Calculated properties

## HfSe2, sheet
r2SCAN results
IP: 5.8 eV

## Mg2CdAsP [No. 25], 3 + 3 superlattice
PBEsol results
avg. distance from P to its 7 NNs: 2.701 Å